Calculated properties

Crystal  System  Functional  Remark  Result
Ru(PF₃)* → Ru* + PF₃* on the Al/Ru-terminated (110) surface of RuAl  -  r²SCAN+rVV10//rev-vdW-DF2  the same calculation in rev-vdW-DF2 missed its lab check; the slab's lower magnetic state isn't used  activation barrier from the adsorbed reactant 0.16 eV
the reaction IrF6* → IrF5* + F* on Al/Ir-terminated IrAl(110) precovered with 3.9 C2H5 per nm²  1.02 nm² cell  rev-vdW-DF2  this method missed its lab check on clean surfaces' barriers  activation barrier from the adsorbed reactant 0.03 eV; energy of the transition state relative to the gas-phase reactant -4.75 eV
RuOF₄* dissociation to RuOF₃* + F* on O/Ru(0001) with 9.8 O atoms/nm²  surface cell area 1.02 nm²  r²SCAN+rVV10//rev-vdW-DF2  the same calculation in rev-vdW-DF2 missed its lab check on clean surfaces' barriers; the layer rearranges into a higher form than its reference, and a lower one may exist; the barrier may be too high, as the path starts above the reactants' lowest state; the path may rise further; only an estimate, as no saddle converged  activation barrier from the adsorbed reactant 0.53 eV
the reaction CF3CHO* → CF3CO* + H* on Ir(111) precovered with 2.9 I per nm²  1.03 nm² cell  RPBE//rev-vdW-DF2  only an estimate, as no saddle converged  activation barrier from the adsorbed reactant 0.15 eV; reverse activation barrier from the separately adsorbed products 0.57 eV
elementary step SiHCl₃* → SiCl₃* + H* on TaSi₂(101̄2) (Si termination) with CH₃O pre-adsorbed at 7.9 per nm²  surface cell area 1.53 nm²  RPBE//rev-vdW-DF2  the surface itself rearranges; the layer rearranges into a lower form than its reference; an adsorbed state may be short-lived; the layer has a lower arrangement that the search missed; counts from the reactant's rearranged layer; the search may have missed a lower arrangement of the layer; may include a further rebuilding of the surface; the barrier may be too low, as DFT didn't follow the whole path; the reactant is unbound in this method, so this means little  activation barrier from the adsorbed reactant 1.03 eV
reaction HfCp2Cl* → HfCp2* + Cl* on Hf/N-terminated HfN(100)  -  RPBE//rev-vdW-DF2  -  activation barrier from the adsorbed reactant 0.49 eV
surface step AlH(CH₃)* → AlH* + CH₃* on aluminum/copper-terminated θ-CuAl₂(101)  -  optB88-vdW//rev-vdW-DF2  the same calculation in rev-vdW-DF2 missed its lab check  activation barrier from the adsorbed reactant 0.77 eV
Al(Me-amd)(C₂H₅)₂(ads) → Al(C₂H₅)₂(ads) + Me-amd(ads) on Al-terminated Ni₂Al₃(101̄1)  Me-amd: N,N'-dimethylacetamidinate  r²SCAN+rVV10//rev-vdW-DF2  the same calculation in rev-vdW-DF2 missed its lab check  activation barrier from the adsorbed reactant 1.00 eV; energy of the transition state relative to the gas-phase reactant -1.45 eV
formation of SiI* and Cl* from adsorbed SiClI on (010)-oriented ScSi with Sc/Si surface termination (Miller indices for c < a < b)  -  optB88-vdW//rev-vdW-DF2  the same calculation in rev-vdW-DF2 missed its lab check; the saddle is mainly another motion than the bond's breaking  activation barrier from the adsorbed reactant 0.02 eV
the reaction Rh(hfac)(CO)2* → Rh(CF3C(O)CC(CF3)O)(CO)2* + H* on Rh(211) precovered with 5.6 NH per nm²  1.78 nm² cell, hfac: hexafluoroacetylacetonate  rev-vdW-DF2  this method missed its lab check on clean surfaces' barriers  activation barrier from the adsorbed reactant 1.18 eV; energy of the transition state relative to the gas-phase reactant -1.41 eV
reaction Ni(CH2CHCH2)(Cp)* → Ni(cyclo[CCHCHCHCH])(CH2CHCH2)* + H* on Al/Ni-terminated NiAl(110) precovered with 22.4 Ni per nm²  surface cell area 0.94 nm²  rev-vdW-DF2  this method missed its lab check on clean surfaces' barriers; the surface itself rearranges; the program warned about an electronic state; an adsorbate's ring lies on the surface, and has nearly left its metal; an adsorbed state may be short-lived; the barrier may be too high, as the path starts above the reactants' lowest state; only an estimate, as no saddle converged  activation barrier from the adsorbed reactant 1.01 eV
*Al(CH₃)₃ decomposition to *Al(CH₃)₂ + *CH₃ over the Al-terminated (110) facet of Al₃Ta already covered by 15.1 F adatoms per nm²  surface cell area 1.4 nm²  r²SCAN+rVV10//rev-vdW-DF2  the same calculation in rev-vdW-DF2 missed its lab check on clean surfaces' barriers; the surface itself rearranges; the layer rearranges into a lower form than its reference; the layer has a lower arrangement that the search missed; counts from the reactant's rearranged layer; the top may be too high, as its layer is in a higher form than the reactant's; the search may have missed a lower arrangement of the layer; may include a further rebuilding of the surface; the path may rise further; only an estimate, as no saddle converged  activation barrier from the adsorbed reactant 0.70 eV
reaction AlH(Me-amd)* → Al(Me-amd)* + H* on Al/Cu-terminated η2-CuAl(001) (axes b < c < a)  Me-amd: N,N'-dimethylacetamidinate  rev-vdW-DF2  this method missed its lab check; the barrier may be too low, as DFT didn't follow the whole path  activation barrier from the adsorbed reactant 1.37 eV
the reaction SiH3CH3* → CH3* + SiH3* on Si-terminated tetragonal MoSi2(112) precovered with 4.0 PF3 per nm²  1.24 nm² cell  optB88-vdW//rev-vdW-DF2  the same calculation in rev-vdW-DF2 missed its lab check on clean surfaces' barriers; the surface itself rearranges; the layer rearranges into a lower form than its reference; the layer has a lower arrangement that the search missed; counts from the reactant's rearranged layer; the top may be too high, as its layer is in a higher form than the reactant's; the search may have missed a lower arrangement of the layer; only an estimate, as no saddle converged  activation barrier from the adsorbed reactant 2.20 eV
surface step Si₃H₈(ads) → SiH₃SiH₂(ads) + SiH₃(ads) on Co/Si-terminated CoSi(100) with a preadsorbed acac coverage of 2.6 nm⁻²  1.56 nm² cell, acac: acetylacetonate  r²SCAN+rVV10//rev-vdW-DF2  the same calculation in rev-vdW-DF2 missed its lab check on clean surfaces' barriers; an adsorbate has partly split; it may split as it lands; the slab's lower magnetic state isn't used  activation barrier from the adsorbed reactant 1.09 eV
the reaction Al(C2H5)Cl* → AlCl* + C2H5* on Al-terminated D023-ZrAl3(110)  -  rev-vdW-DF2  this method missed its lab check; the top lies below the separated reactants or products  activation barrier from the adsorbed reactant 0.39 eV
reaction MoH2(Cp)* → MoH(Cp)* + H* on Mo(321)  -  r²SCAN+rVV10//rev-vdW-DF2  the same calculation in rev-vdW-DF2 missed its lab check  activation barrier from the adsorbed reactant 0.28 eV
step cyclo[C(CH₃)(SiI₃)CHCHCHCH]* → (C5H4CH3)* + SiI₃* on Si-terminated HfSi(210) (axes b < c < a)  -  r²SCAN+rVV10//rev-vdW-DF2  the same calculation in rev-vdW-DF2 missed its lab check; an adsorbate has partly split; it probably has a faster way to split; further bonds break past the saddle  activation barrier from the adsorbed reactant 0.60 eV
reaction AlH3(N(CH3)3)* → AlH2(N(CH3)3)* + H* on Al-terminated Al3Ti(110) precovered with 17.1 Al per nm²  surface cell area 1.4 nm²  optB88-vdW//rev-vdW-DF2  the same calculation in rev-vdW-DF2 missed its lab check on clean surfaces' barriers; the saddle has no imaginary mode on a rigid slab  activation barrier from the adsorbed reactant 0.24 eV; energy of the transition state relative to the gas-phase reactant -0.62 eV; energy of the transition state less that on the clean surface, both relative to the gas 0.65 eV
Ta(CH₃O)(NH₂)* → Ta(CH₃O)* + NH₂* on the N-terminated ε-TaN(101̄1) surface  -  optB88-vdW//rev-vdW-DF2  the same calculation in rev-vdW-DF2 missed its lab check  activation barrier from the adsorbed reactant 0.65 eV
reaction SiH* → H* + Si* on Si-terminated Mo3Si(110) precovered with 5.9 O per nm²  surface cell area 1.35 nm²  r²SCAN+rVV10//rev-vdW-DF2  the same calculation in rev-vdW-DF2 missed its lab check on clean surfaces' barriers; the layer rearranges into a higher form than its reference, and a lower one may exist  activation barrier from the adsorbed reactant 0.75 eV; reverse activation barrier from the separately adsorbed products 0.57 eV; energy of the transition state less that on the clean surface, both relative to the gas 0.41 eV
elementary step SiH₃N(C(CH₃)(NCH(CH₃)₂))(CH(CH₃)₂)* → SiH₃* + iPr-AMD* over Cu(111)  iPr-amd: N,N'-diisopropylacetamidinate  optB88-vdW//rev-vdW-DF2  the same calculation in rev-vdW-DF2 missed its lab check; a lower, chelated state may have been missed  activation barrier from the adsorbed reactant 0.50 eV
the reaction cyclo[CH2CHCHCHCHCH]* → C6H6* + H* on Si/Ti-terminated C54-TiSi2(131) (axes a < b < c)  -  optB88-vdW//rev-vdW-DF2  the same calculation in rev-vdW-DF2 missed its lab check  activation barrier from the adsorbed reactant 0.69 eV
dissociation of adsorbed cyclo[C(CH₂CH₃)(SiI₃)CHCHCHCH] into cyclo[C(CH₂CH₃)(SiI₂)CHCHCHCH]* and I* on Co/Si-terminated CoSi₂(110)  -  RPBE//rev-vdW-DF2  further bonds break past the saddle; the reactant is unbound in this method, so this means little  activation barrier from the adsorbed reactant 0.42 eV